First-principles data

Calculations on RhIn2 (P4/mmm) with DFT-r2SCAN yield a net magnetic moment μ of 0.00 Bohr magnetons per atom. Calculations on V2W3C5 (P-6m2) with DFT-r2SCAN yield a ρ of 12.08 g/cc, a decomposition energy (negative if stable) of 107 meV/atom, a cohesive energy of 7.37 eV atom⁻¹ and a total DOS at the Fermi energy of 0.37 per eV per atom. With DFT-r2SCAN, we obtain for Sc2NiRh5B2 (P4/mbm) a formation energy from the elements of -0.75 eV atom⁻¹. With DFT-PBE, we obtain for LiBF4 (P-43m) a net magnetic moment μ of 0.00 Bohr magnetons per atom. With DFT-HSE06, we obtain for BiSb (Cmc21) a calculated E_g of 0.00 eV. Calculations on Zr2FeCoIr4B2 (P4/mbm) with DFT-r2SCAN yield a net magnetic moment μ of 0.40 Bohr magnetons per atom. Calculations on Ti2Ta2GaC3 (P63/mmc) with DFT-r2SCAN yield a ρ of 9.44 g/cc, a decomposition energy (negative if stable) of 19 meV/atom and a total DOS at the Fermi energy of 0.50 per eV per atom. With rev-vdW-DF2, we obtain for SO3Cl2 (P21) a calculated E_g of 3.17 eV. Calculations on Mn2Cr3O10 (P42/mnm) with r2SCAN+U yield a max. AM spin splitting of 0.27 eV, an average altermagnetic (AM) splitting of opposite-spin bands of 0.056 eV and an E(lowest non-altermagnetic order) − E(lowest altermagnetic order) of 1.6 meV per magnetic atom. With DFT-HSE06, we obtain for Be2BrCl3 (C2) a calculated minimum direct band gap of 7.48 eV, a ρ of 2.46 g/cc and a decomposition energy (negative if stable) of 31 meV/atom. With DFT-r2SCAN, we obtain for dipotassium hexafluorostannate (P-3m1) a formation energy from the elements of -2.99 eV atom⁻¹. With DFT-r2SCAN, we obtain for LiNdSn2 (Cmcm) a mean atomic volume of 24.3 A^3/atom.